| Formula | Space group | System | Theory | Remark | Result |
|---|---|---|---|---|---|
| C₁₇H₁₅BrO₂ | P2₁, monoclinic | - | r2SCAN+rVV10 | - | number of electrons in occupied 2p states per C atom 2.8; centroid of the occupied C 2p PDOS (E_VBM = 0) -5.11 eV; number of electrons in occupied 1s states per H atom 0.7; centroid of the occupied H 1s PDOS (E_VBM = 0) -5.89 eV; number of electrons in occupied 2p states per O atom 4.5; centroid of the occupied O 2p PDOS (E_VBM = 0) -4.00 eV |
| Hf₅TiIn₆ | Immm, orthorhombic | - | r2SCAN | - | absolute local spin moment on Ti including SOC 0.76 μ_B |
| C₁₀H₁₄CuN₄O₁₂ | P1̄, triclinic | - | r2SCAN+rVV10 | - | Cu magnetic moment 0.69 μ_B |
| Ca₂PdSb₂ | C2/m, monoclinic | - | r2SCAN+rVV10 | - | nearest-neighbour bond length d(Pd–Sb) 2.65 Å; nearest-neighbour bond length d(Ca–Sb) 3.17 Å |
| MnCo₂GaN | P4/mmm, tetragonal | - | r2SCAN | - | colour parameter L* 71; a* 6; b* 2; C*ab 7 |
| NiCoO₃ | P1̄, triclinic | - | r2SCAN+U | - | stiffness matrix element C11 371 GPa; stiffness matrix element C12 139 GPa; stiffness matrix element C13 137 GPa; stiffness matrix element C22 361 GPa; stiffness matrix element C23 139 GPa; stiffness matrix element C33 308 GPa |
| YZr₂In | P4/mmm, tetragonal | - | r2SCAN | - | electronic DOS at the Fermi energy 0.88 per eV per atom |
| KNdGeS₄ | P2₁, monoclinic | - | r2SCAN+rVV10 | - | stiffness matrix element C11 70.2 GPa; stiffness matrix element C12 14.7 GPa; stiffness matrix element C13 14.3 GPa; stiffness matrix element C22 61.1 GPa; stiffness matrix element C23 10.2 GPa; stiffness matrix element C33 40.9 GPa |
| CaSn2S4 | Ama2 | - | r2SCAN+rVV10 | - | calcium electric field gradient (Vzz) -2.35 ×10²¹ V/m²; asymmetry parameter of the electric field gradient at Ca 0.23; magnitude of e²qQ/h at the Ca site 2.32 MHz; position of the highest-frequency peak in the calcium NQR spectrum 0.494 MHz |
| La₂TaIr₄Ge₃ | P4̄m2, tetragonal | - | r2SCAN | - | nearest-neighbour bond length d(Ir–Ge) 2.51 Å; nearest-neighbour bond length d(Ta–Ir) 2.57 Å; nearest-neighbour bond length d(La–Ge) 3.24 Å |
| Sc₂(HPO₃)₃ | P6₃/m, hexagonal | - | r2SCAN | - | electron mass m* in the basal (ab) plane 5.7 m₀; effective mass of electrons along the crystallographic c axis 1.0 m₀ |
| Ba7In2SbN2 | Cmmm | - | r2SCAN+rVV10 | - | indium electric field gradient (Vzz) -4.08 ×10²¹ V/m²; asymmetry parameter of the electric field gradient at In 0.86; magnitude of e²qQ/h at the In site 76.1 MHz; position of the highest-frequency peak in the indium NQR spectrum 11.9 MHz; antimony electric field gradient (Vzz) -0.61 ×10²¹ V/m²; asymmetry parameter of the electric field gradient at Sb 0.45 |
| RbK₃P₂O₇ | C222₁, orthorhombic | - | HSE06 | - | theoretical minimum direct band gap 5.94 eV; theoretical Eg^SOC 5.94 eV |
| BaSrIrO4 | I4mm | - | r2SCAN | - | Fermi-level DOS projected onto Ba 5d orbitals (per eV per Ba atom) 0.038; Fermi-level DOS projected onto Sr 4d orbitals (per eV per Sr atom) 0.045; Fermi-level DOS projected onto Ir 5d orbitals (per eV per Ir atom) 1.24; Fermi-level DOS projected onto O 2p orbitals (per eV per O atom) 0.20 |
| Zr₂V₃Ir | P6₃/mmc, hexagonal | - | r2SCAN | metallic, and in good metals electrons carry most of the heat | Pugh ratio (K/G) 2.87; compressional wave velocity 5.54 km s⁻¹; transverse sound velocity 2.70 km s⁻¹; Debye-averaged speed of sound 3.04 km s⁻¹; TD 355 K; minimal lattice thermal conductivity (k_min) 0.94 W m⁻¹ K⁻¹ |
| Ta₃V₄Sn | P4/mmm, tetragonal | - | r2SCAN | - | theoretical Eg^SOC 0.00 eV |
| Mg5Ag2Ga5 | C2/m | - | r2SCAN | - | electronic DOS at the Fermi energy 0.30 per eV per atom |
| Ca₅ZnO₆ | C2/m, monoclinic | - | r2SCAN | - | ⟨V_Bader⟩(Ca) 11.3 Å3; ⟨V_Bader⟩(Zn) 10.7 Å3; ⟨V_Bader⟩(O) 14.9 Å3 |
| CaIr₂Si₂ | P4/nmm, tetragonal | - | HSE06 | - | theoretical electronic band gap 0.00 eV |
| HfTiRh2 | P4/mmm | - | r2SCAN | - | ΔHf -0.81 eV/atom |
| Sc₁₃Zr₃ | Amm2, orthorhombic | - | r2SCAN | - | Fermi-level DOS projected onto Sc 3d orbitals (per eV per Sc atom) 0.68; Fermi-level DOS projected onto Zr 4d orbitals (per eV per Zr atom) 0.85 |
| Tl₂Ag₂USe₄ | C2/m, monoclinic | - | HSE06 | - | theoretical electronic band gap 1.60 eV |
| YIrGa₃ | Pm3̄m, cubic | - | r2SCAN | - | free-carrier plasma frequency 2.98 eV; Fermi velocity vF (rms) 3.69 ×10⁵ m/s; bulk resistivity × electron mean free path 23.0 ×10⁻¹⁶ Ω m² |
| Na₂SrTa₂O₇ | I4/mmm, tetragonal | - | r2SCAN | - | electron density-of-states effective mass 1.2 m₀; NC (300 K) 3.3e+19 cm⁻³; splitting between the lowest and second-lowest conduction bands 0.09 eV; effective mass of holes 3.4 m₀; hole DOS mass mdh 4.7 m₀; effective valence band density of states (300 K) 2.5e+20 cm⁻³ |
| CdF₄ | C2/m, monoclinic | - | r2SCAN+rVV10 | - | hole effective mass along b 2.3 m₀; hole eff. mass (11° from a) 6.4 m₀ |
| Cs₃NaAg₂Bi₂ | Pm, monoclinic | - | r2SCAN+rVV10 shifted to the HSE06 gap | - | refractive index at 589 nm in a direction 29° from the a axis 3.44; RI at 589 nm (along b) 4.08; RI at 589 nm (42° from the c axis) 4.97 |
| Mn₃Fe₂Ge₃O₁₂ | Ia3̄d, cubic | - | HSE06 | - | theoretical minimum direct band gap 3.26 eV |
| Li₄FeH₆ | Im3̄m, cubic | Fe-57 Mossbauer data | r2SCAN | - | isomer shift (IS) at the Fe site relative to α-Fe 0.04 mm/s; QS(Fe) 0.00 mm/s |
| Ag₅PTe₆ | C2/m, monoclinic | - | r2SCAN+rVV10 | - | colour parameter L* 80; a* 1; b* -1; C*ab 1 |
| TaNbMo₃ | C2/m, monoclinic | - | r2SCAN | - | volume-normalized absorption cross section of a small nanosphere in water (400–700 nm) 10 μm²/μm³; volume-normalized absorption cross section of a small nanosphere in water (700–1350 nm) 3.7 μm²/μm³ |
| Mg₂Rh₅InSi₂ | P4/mbm, tetragonal | - | r2SCAN | - | average net Bader charge per Mg atom 1.64 e; average net Bader charge per Rh atom -1.13 e; average net Bader charge per In atom 0.54 e; average net Bader charge per Si atom 0.92 e |
| HfPt4Al3 | R-3m | - | r2SCAN | - | Fermi-level DOS projected onto Hf 5d orbitals (per eV per Hf atom) 0.70; Fermi-level DOS projected onto Pt 5d orbitals (per eV per Pt atom) 0.21; Fermi-level DOS projected onto Al 3p orbitals (per eV per Al atom) 0.18 |